Calculated properties

Calculations on barium indium iodide (BaIn4I6) [Cm] with r2SCAN+rVV10 yield a mean Bader charge on barium atoms of 1.49 e, a mean Bader charge on indium atoms of 0.61 e and a mean Bader charge on iodine atoms of -0.66 e.
Calculations on sodium lithium scandium bromide (NaLi2ScBr6) [C2] with r2SCAN+rVV10 yield a mean Bader charge on sodium atoms of 0.88 e, a mean Bader charge on lithium atoms of 0.91 e, a mean Bader charge on scandium atoms of 1.93 e and a mean Bader charge on bromine atoms of -0.77 e.
Calculations on Hf2ZrZn3 intermetallic [P4/mmm] with r2SCAN yield a mean Bader charge on hafnium atoms of 1.07 e, a mean Bader charge on zirconium atoms of 1.08 e and a mean Bader charge on zinc atoms of -1.08 e.
Calculations on vanadium telluride (V2Te9) [C2/c] with r2SCAN+rVV10 yield a mean Bader charge on vanadium atoms of 1.15 e and a mean Bader charge on tellurium atoms of -0.26 e.
Calculations on Ti11Ni4Ga9 intermetallic [Cmmm] with r2SCAN yield a mean Bader charge on titanium atoms of 1.15 e, a mean Bader charge on nickel atoms of -1.28 e and a mean Bader charge on gallium atoms of -0.84 e.
Calculations on C6H4IN3 [Cmce] with r2SCAN+rVV10 yield a mean Bader charge on carbon atoms of 0.40 e, a mean Bader charge on hydrogen atoms of 0.29 e, a mean Bader charge on nitrogen atoms of -1.31 e and a mean Bader charge on iodine atoms of 0.39 e.
Calculations on TiNb2Ir5 intermetallic [Pbam] with r2SCAN yield a mean Bader charge on titanium atoms of 1.54 e, a mean Bader charge on niobium atoms of 1.53 e and a mean Bader charge on iridium atoms of -0.92 e.
Calculations on NaBa3Eu3Si6O20 [Ama2] with r2SCAN yield a mean Bader charge on sodium atoms of 0.90 e, a mean Bader charge on barium atoms of 1.66 e, a mean Bader charge on europium atoms of 2.17 e, a mean Bader charge on silicon atoms of 3.31 e and a mean Bader charge on oxygen atoms of -1.61 e.